Simulation summary

[DFT (PBEsol)] (0 0 1)-oriented δ-HfN surface, d_slab = 6.7 Å: mean density of states in a window of roughly ±0.2 eV centred on E_F = 0.317 states/eV per atom
[PBE+D3(BJ)] (1 0 0)-oriented CrB-type SiSr surface, d_slab = 4.8 Å: mean density of states in a window of roughly ±0.2 eV centred on E_F = 1.167 states/eV per atom
[DFT-LDA] AuAgSn2 (P-3m1): mean density of states in a window of roughly ±0.2 eV centred on E_F = 0.347 states/eV per atom, mean carrier speed at the Fermi energy = 10.86 10⁵ m/s
[DFT (r2SCAN)] (11-20)-oriented WC-type CMo surface, d_slab = 7.3 Å: mean density of states in a window of roughly ±0.2 eV centred on E_F = 0.422 states/eV per atom
[DFT (r2SCAN)] BaTe6Zr (Amm2, orthorhombic), two-dimensional crystal, N = 2 layers: mean density of states in a window of roughly ±0.2 eV centred on E_F = 0.338 states/eV per atom
[AM05] (0 0 1)-oriented AsMn surface (Pnma, orthorhombic), d_slab = 8.9 Å: mean density of states in a window of roughly ±0.2 eV centred on E_F = 0.771 states/eV per atom, spin polarization around the Fermi energy = -25.45 %, maximum site-projected spin moment = 2.865 μB
[WC] (11-20)-oriented NRu2 surface (R-3m, rhombohedral), d_slab = 5.4 Å: mean density of states in a window of roughly ±0.2 eV centred on E_F = 0.779 states/eV per atom
[rev-vdW-DF2] C2HfTa (R-3m, rhombohedral): mean density of states in a window of roughly ±0.2 eV centred on E_F = 0.280 states/eV per atom, mean carrier speed at the Fermi energy = 7.414 10⁵ m/s
[DFT (PBEsol)] FeMnV2 (P4/mmm, tetragonal): mean density of states in a window of roughly ±0.2 eV centred on E_F = 0.903 states/eV per atom, mean carrier speed at the Fermi energy = 2.578 10⁵ m/s, spin polarization around the Fermi energy = 45.78 %, maximum site-projected spin moment = 0.674 μB
[DFT (PBE)] (1 0 0)-oriented NRuW surface (P4/nmm, tetragonal), d_slab = 5.7 Å (remark: doubtful: the cells may differ in a second way, such as a distortion that only some of them made, so their differences needn't come from the stated change): mean density of states in a window of roughly ±0.2 eV centred on E_F = 0.866 states/eV per atom
[DFT (PBE)] (11-20)-oriented ordered W0.5Mo0.5N surface (P63/mmc, hexagonal), d_slab = 5.7 Å: mean density of states in a window of roughly ±0.2 eV centred on E_F = 0.585 states/eV per atom
[DFT (r2SCAN)] ordered TiSi0.5Ge0.5 (C2/m, monoclinic): mean density of states in a window of roughly ±0.2 eV centred on E_F = 0.486 states/eV per atom, mean carrier speed at the Fermi energy = 3.687 10⁵ m/s
[DFT (PBE)] Ta (Im-3m), (001) surface, 21.3 Å film: mean density of states in a window of roughly ±0.2 eV centred on E_F = 1.113 states/eV per atom
[DFT (PBE)] TlIn (R-3m), (11-20) surface, 8.7 Å film: mean density of states in a window of roughly ±0.2 eV centred on E_F = 0.569 states/eV per atom
[DFT (PBEsol)] white tin (Sn): mean density of states in a window of roughly ±0.2 eV centred on E_F = 0.470 states/eV per atom, mean carrier speed at the Fermi energy = 12.89 10⁵ m/s
[DFT (PBEsol)] RbHg2 (Imma), (100) surface, 8.0 Å film: mean density of states in a window of roughly ±0.2 eV centred on E_F = 0.523 states/eV per atom
[DFT (PBE)] Ta3MoCo2 (Fmm2), (110) surface, 6.4 Å film: mean density of states in a window of roughly ±0.2 eV centred on E_F = 1.198 states/eV per atom
[DFT (PBE)] AuCd2CuPb2 (F222, orthorhombic) (remark: doubtful): mean density of states in a window of roughly ±0.2 eV centred on E_F = 0.350 states/eV per atom
[DFT (r2SCAN)] C2NbTi (R-3m, rhombohedral): mean density of states in a window of roughly ±0.2 eV centred on E_F = 0.303 states/eV per atom, mean carrier speed at the Fermi energy = 6.501 10⁵ m/s
[DFT (r2SCAN)] Co2HfSi2 (I4/mmm), (100) surface, 9.3 Å film: mean density of states in a window of roughly ±0.2 eV centred on E_F = 0.815 states/eV per atom
[BLYP] (0 0 1)-oriented B20 MnSi surface, d_slab = 8.9 Å: mean density of states in a window of roughly ±0.2 eV centred on E_F = 0.548 states/eV per atom, spin polarization around the Fermi energy = -41.90 %, maximum site-projected spin moment = 2.844 μB
[DFT (PBEsol)] AlCu, (100)-oriented slab, ca. 9 Å thick: mean density of states in a window of roughly ±0.2 eV centred on E_F = 0.354 states/eV per atom
[DFT-LDA] HfOTe (P3m1, trigonal): mean density of states in a window of roughly ±0.2 eV centred on E_F = 0.353 states/eV per atom, mean carrier speed at the Fermi energy = 3.315 10⁵ m/s
[DFT (r2SCAN)] WSnTe4 (Imma), (110) surface, 8.4 Å film: mean density of states in a window of roughly ±0.2 eV centred on E_F = 0.456 states/eV per atom
[DFT (PBE)] As2FeKNi (I-4m2, tetragonal) (remark: doubtful): mean density of states in a window of roughly ±0.2 eV centred on E_F = 0.503 states/eV per atom
[DFT (PBEsol)] (11-20)-oriented hcp Cu surface, d_slab = 3.8 Å: mean density of states in a window of roughly ±0.2 eV centred on E_F = 0.283 states/eV per atom
[DFT (PBEsol)] Au (Fm-3m), (001) surface, 6.2 Å film: mean density of states in a window of roughly ±0.2 eV centred on E_F = 0.312 states/eV per atom
[DFT (PBE)] NaCr2S4 (P2/m), (110) surface, 6.0 Å film: mean density of states in a window of roughly ±0.2 eV centred on E_F = 0.403 states/eV per atom, spin polarization around the Fermi energy = 99.96 %, maximum site-projected spin moment = 2.287 μB
[DFT (PBE)] NiCuIn (P3m1), (11-20) surface, 4.2 Å film: mean density of states in a window of roughly ±0.2 eV centred on E_F = 0.691 states/eV per atom
[DFT-LDA] In4Te3 (R-3m, rhombohedral): mean density of states in a window of roughly ±0.2 eV centred on E_F = 0.475 states/eV per atom
[DFT (PBEsol)] IrCoGeSi (P21), (001) surface, 4.7 Å film: mean density of states in a window of roughly ±0.2 eV centred on E_F = 0.445 states/eV per atom
[DFT (PBE)] (1 0 0)-oriented Al2NbNi surface (I-4m2, tetragonal), d_slab = 7.6 Å: mean density of states in a window of roughly ±0.2 eV centred on E_F = 0.907 states/eV per atom